Simulation summary

(10-10)-oriented Cs2ThI6 surface (P-3m1, trigonal), film thickness 7.2 Å
functional: SOGGA
ionization energy: 5.56 eV

(001)-oriented Ba2VO4 surface (I4/mmm, tetragonal), film thickness 19.9 Å
functional: HSE
remark: doubtful: this k-mesh is coarse for a metal
ionization energy: 2.54 eV